Computed values

AuIn2Sb2 (P-1) (+1.5% biaxial strain in the (001) plane) was studied in PBEsol, where its density of states within about 0.2 eV of the Fermi energy equals 0.394 states/eV per atom, its strain energy equals 4.138 meV atom⁻¹ and its mean biaxial stress (tension positive) equals 1.599 GPa. Li₂CoV₃O₁₀ (Pm, no. 6) was studied in PBE+U, where its largest atomic spin magnetic moment equals 2.940 Bohr magnetons.